{"compound": "orthorhombic TiHfGe2O8", "space_group": "Imm2, #44", "system": "+1.5% (001) biaxial strain", "method": "PBEsol", "volume [Å³/atom]": 10.7}
{"compound": "monoclinic Pt2La8Se2TeS3", "space_group": "C2/m, #12", "method": "HSE06", "volume [Å³/atom]": 27.8}